compound  space group  case  theory  remark  result
Be4CdTe5  I-4m2, No. 119  +1.6% [001] uniaxial strain, lateral dimensions fixed  r²SCAN+rVV10  -  calculated band-gap energy 2.13 eV
MoPt2Ag  P4/mmm, No. 123  -  r2SCAN  without LO-TO splitting  highest-frequency Γ mode without LO–TO splitting 232 cm-1
ordered Hg0.4Zn0.6Se0.4Te0.6  R3m, No. 160  -  Stillinger-Weber (force field)  -  G_H 20.13 GPa; VRH Young's modulus 53.75 GPa; second-order elastic constant C11 77.98 GPa; second-order elastic constant C12 39.55 GPa; second-order elastic constant C13 40.12 GPa; second-order elastic constant C33 95.24 GPa
Nb2PtAl3  Cmmm, No. 65  (001) biaxial strain, ε_∥ = +2%, ε_⊥ = 0  HSE06  -  frequency of the lowest Γ-point optical mode (negative values denote imaginary frequencies) 48.04 cm-1
ordered MgSiP0.5Sb1.5  C2, No. 5  -  r2SCAN  -  density 3.779 g/cm^3; avg. NN distance r_NN 2.463 Å; unit-cell edge length a 12.80 Å; b lattice parameter 6.276 Å; cell parameter along the c axis 6.164 Å; conventional unit cell angle β 117.2 °
RbBiIn2I6  R3, No. 146  -  PBEsol  -  frequency of the lowest Γ-point optical mode (negative values denote imaginary frequencies) 22.89 cm-1
ordered ZnSn0.5Si0.5Sb0.5P1.5  P1, No. 1  -  PBEsol  -  longitudinal acoustic velocity (polycrystalline average) 5.221 km/s; S-wave velocity of the polycrystalline material 2.950 km/s; Θ_D (elastic) 346.9 K
Ca2SeF2  I4/mmm, No. 139  -  HSE06  -  electron effective mass 1.27 m₀
AlLaSn  I4/mmm, No. 139  -  PBEsol  doubtful: the average over energy may be far from the value at the Fermi level itself, and can even change the other way  DOS near E_F (about ±0.2 eV) 0.599 states/eV per atom
MgScGa  P63/mmc  -  r²SCAN+D3(BJ)-ATM  -  mean atomic volume 18.9 Å³/atom
RbAg3TeSe  P3m1  -  LDA  -  bulk modulus B 18 GPa
ScMnPb  P63/mmc  -  HSE06  -  calculated band-gap energy 0.00 eV